First-principles data

Formula; Symmetry; System; Theory; Result
orthorhombic Li2HgGeO4; C2221; uniaxial [010] strain of +1.5%; PBEsol; "strain energy per atom 0.662 meV atom⁻¹; uniaxial normal stress (compression negative) 1.174 GPa"
rhombohedral ordered Ge0.9Si0.1; R3m; -1% isotropic strain within the (0001) plane; GFN1-xTB (tight binding); "strain energy per atom 2.159 meV atom⁻¹; ⟨σ∥⟩ (tension positive) -1.456 GPa"
rhombohedral CdZnSn2O6; R3; [0001], [11-20] shear strain component = +3.6%; PBE; "strain energy per atom 1.039 meV atom⁻¹; σ_shear 0.744 GPa"
orthorhombic niobium pentoxide; Pbam; uniaxial [010] strain of +0.5%; r²SCAN; "strain energy per atom 0.009 meV atom⁻¹; uniaxial normal stress (compression negative) 0.060 GPa"
orthorhombic RuWO5; Amm2; +1.5% isotropic strain within the (100) plane; PET-OMat-S (machine-learned potential); "strain energy per atom 8.331 meV atom⁻¹; ⟨σ∥⟩ (tension positive) 6.240 GPa"
trigonal CdZn5S5Se; P3m1; -2% isotropic strain within the (11-20) plane; MACE-MPA-0 (machine-learned potential); "strain energy per atom 6.075 meV atom⁻¹; ⟨σ∥⟩ (tension positive) -2.223 GPa"
tetragonal Ba3SnTi2O9; P4/mmm; (100) in-plane biaxial strain of +1%, no out-of-plane cell relaxation; rigid-ion Morse (force field); "strain energy per atom 2.887 meV atom⁻¹; ⟨σ∥⟩ (tension positive) 3.399 GPa"
β-tin nitride; -; uniaxial [0001] strain of -1.5%; PBE; "strain energy per atom 2.642 meV atom⁻¹; uniaxial normal stress (compression negative) -3.211 GPa"